DFT results

cesium manganese bromide (CsMnBr3) [P63/mmc] by DFT-PBE → second-order elastic constant C33 33.4 GPa, second-order elastic constant C44 2.1 GPa, second-order elastic constant C66 6.2 GPa [experiment: C33 39.3 GPa (single crystal, 298 K, ultrasonic phase comparison), C44 2.9 GPa (single crystal, 298 K, ultrasonic phase comparison)]
orthorhombic B2Os [Pmmn] by BEEF-vdW → second-order elastic constant C33 745 GPa, second-order elastic constant C44 199 GPa, second-order elastic constant C66 191 GPa
antifluorite Be2C by DFT-HSE06 → second-order elastic constant C33 613 GPa, second-order elastic constant C44 219 GPa, second-order elastic constant C66 219 GPa
face-centered cubic Al by rVV10 → second-order elastic constant C33 114 GPa, second-order elastic constant C44 37.0 GPa, second-order elastic constant C66 37.0 GPa [experiment: C44 28 GPa (fcc, single crystal, 298 K)]
spinel FeO4V2 by DFT (LDA) → second-order elastic constant C33 279 GPa, second-order elastic constant C44 36.9 GPa, second-order elastic constant C66 36.9 GPa
cubic CeO2 by optB88-vdW → second-order elastic constant C33 333 GPa, second-order elastic constant C44 53.6 GPa, second-order elastic constant C66 53.6 GPa [experiment: C44 60 GPa (fluorite, single crystal, 298 K)]
A15 Mo3Si [Pm-3n] by r2SCANh → second-order elastic constant C33 525 GPa, second-order elastic constant C44 129 GPa, second-order elastic constant C66 129 GPa [experiment: C44 130 GPa (single crystal, nanoindentation)]
SmScO3 [Pnma] by vdW-DF-cx → second-order elastic constant C33 287 GPa, second-order elastic constant C44 85.5 GPa, second-order elastic constant C66 106 GPa
NdB6 [Pm-3m] by r2SCAN0 → second-order elastic constant C33 501 GPa, second-order elastic constant C44 70.9 GPa, second-order elastic constant C66 70.9 GPa [experiment: C44 59 GPa (single crystal, 200 K, ultrasonic)]
B1 BrRb by B3LYP → second-order elastic constant C33 26.2 GPa, second-order elastic constant C44 4.5 GPa, second-order elastic constant C66 4.5 GPa [experiment: C44 3.802 GPa (fcc, single crystal, 300 K, adiabatic, ultrasonic)]
rhodium arsenide (RhAs3) [Im-3] by optB88-vdW → second-order elastic constant C33 220 GPa, second-order elastic constant C44 68.8 GPa, second-order elastic constant C66 68.8 GPa
strontianite (SrCO3) [Pnma] by MS2 → second-order elastic constant C33 110 GPa, second-order elastic constant C44 37.9 GPa, second-order elastic constant C66 27.1 GPa